Formula  Space group  Functional  Random phase approximation (RPA) bulk modulus B [GPa]
ZnGaAlS₄  No. 82  the RPA on the bulk modulus (on r²SCAN's orbitals)  51.3
Sc2SnN  P63/mmc  the RPA on the bulk modulus (on r²SCAN's orbitals)  122
Ca₃InN  No. 221  the RPA on the bulk modulus (on r²SCAN's orbitals)  53
Au₂ZrAl  No. 59  the RPA on the bulk modulus (on r²SCAN's orbitals)  152